Computed values

formula; space group; case; theory; remark; result
zinc-blende GaP; F-43m; S on P's site next to a vacancy of P, in the lowest form on its migration path; DFT-PBEsol; "a rival form or path lies close; not checked against measurements"; "relaxation volume for q = -2, EF at the VBM -12.1 Å^3; defect relaxation volume in charge state -2 at EF = E_CBM -5.3 Å^3"
Si3N4; P31c; α-Si3N4-type structure, in tension along [0001], other stresses relaxed; DFT-r2SCAN; -; smallest Christoffel matrix eigenvalue ρv² over all directions at 22.5% tensile strain 54.2 GPa
amorphous In-Ga-Zn-O (In:Ga:Zn = 2:3:1); -; "Ga atom (bonded to 4 O; 3.66 Å from the defect) at interstitial H (charge -1; as H on metal; nearest metals Ga at 1.5 Å, Ga at 2.5 Å, Ga at 2.7 Å, In at 2.9 Å and In at 3.2 Å)"; HSE06 on r²SCAN geometries; "such values missed their lab check; a learned potential made the glass; usually not the lowest form at this charge"; gallium-71 quadrupolar coupling C_Q -20.8 MHz
missing O atom near the interface of a HfSiO4 film on Si(001); -; 0.4 Å into the amorphous HfSiO4 from interface 1, the upper (001) face of Si against HfSiO4, total charge 0, reaction: the O vacancy + H2 → 2 H on its cations; DFT-HSE06; "one path at one site in one model; not checked against measurements"; "IS energy referenced to the separated reactants, neutral site and gas-phase H2 0.51 eV; ETS − E(site⁰) − E(H2, gas) 1.39 eV; EFS relative to neutral site + H2(g) 0.35 eV"
bare NiSi (010) substrate (Pnma axes, b < a, c); -; "C atom (in C6H18N3Sn; bonded to 3 H and N; one of 6 alike) of reacted Sn(NMe2)4 (split into C6H18N3Sn (on Ni and Si) and C2H6N (on Si)), surface coverage 0.44 nm⁻²"; r²SCAN on r²SCAN+rVV10 geometries; "the thin slab distorts; the surface is metastable, as it has a lower form; other products may be lower"; "Bader atomic charge q(C) in the electronic ground state 0.25 e; net Bader charge of the core-ionized carbon atom, core-hole charge included -0.84 e; adsorbate Bader electron gain in the core-hole state (overstates charge transfer) 0.45; range of initial-state C 1s core-level shifts among like atoms (max − min) 0.56 eV"
a single Bi adatom at an A step (with a square microfacet) of Ru(0001); -; -; transition-state theory on RPBE with PBEsol's prefactor; the same calculation in r2SCAN+rVV10 missed its lab check on barriers; "terrace site-to-site jump frequency per path at 25 °C 8.2e+09 s⁻¹; terrace site-to-site jump frequency per path at 100 °C 2.2e+10 s⁻¹"
formation of RhHBrCl(CO) from RhCl(CO) and HBr by gas-phase oxidative addition; -; -; PBE0-D3(BJ)//ωB97X-D3(BJ); the same calculation in ωB97M-V missed its lab check on activation energies; enthalpy of activation at 298 K (triplet pathway, from separated reactants) 1.9 kJ/mol
the reaction N(CH3)2* → CH3NCH2* + H* on Al-terminated NiAl(100); -; -; rev-vdW-DF2; the barrier may be too low, as DFT didn't follow the whole path; "C–H distance in the transition state, breaking bond 1.85 Å; imaginary frequency of the transition state (magnitude, rigid slab) 289 1/cm; net Bader charge of the adsorbate at the transition state -0.94 e; zero-point energy correction to the forward activation energy -0.15 eV"
CuAl; #12; v_Cu-F_i pair, Cu vacancy at Wyckoff 2a, monoclinic cell with β = 125°; DFT-r2SCAN; -; "relaxation volume V_rel calculated with a supercell of 240 lattice sites 5.8 Å^3; shortest defect–Al distance 1.77 Å; d(F–vac) 1.70 Å; Bader charge on the F point-defect atom -1.02 e"
ZrB2 (zirconium boride); #191; Cd_i migration; optB86b-vdW on r²SCAN geometries; "not checked against measurements; a lower path may be missing"; "activation energy for migration in the [001] direction 4.73 eV; upper bound on the barrier to 3D long-range migration, Em 4.77 eV; migration barrier for purely interstitial diffusion, without occupying a host lattice site 0.19 eV"
solid Re(C6H5O)(CO)3 (C6H5O has SMILES [O-]C=C1C=CC=C1); -; molecular crystal, space group P21/c, Z = 4 in the primitive cell; PBE0-D4//rev-vdW-DF2; "the same calculation in rev-vdW-DF2 missed its lab check on differences between like compounds; melting and decomposition are ignored; this method overstates metal-organics' vapor pressures, on average over tenfold"; "decadic logarithm of the saturation pressure p_sat in Pa at 25 °C -0.6; decadic logarithm of the saturation pressure p_sat in Pa at 50 °C 0.7; decadic logarithm of the saturation pressure p_sat in Pa at 100 °C 2.8; decadic logarithm of the saturation pressure p_sat in Pa at 150 °C 4.4; T_sub(P_vap = 1 Torr) 355 K"
wurtzite GaN; P63mc; Ge on Ga's site next to Mn on Ga's site, charge +1, spin 2, about C1 symmetry, nucleus: Ga with 4 N at 1.93 to 1.98 Å, 3.18 Å from the atom with the most spin; DFT-HSE06; the isotropic part lacks core polarization; "isotropic hf interaction constant a of ⁶⁹Ga 17.2 MHz; dipolar hyperfine coupling T(⁶⁹Ga) (A∥ = A_iso + 2T) 0.93 MHz"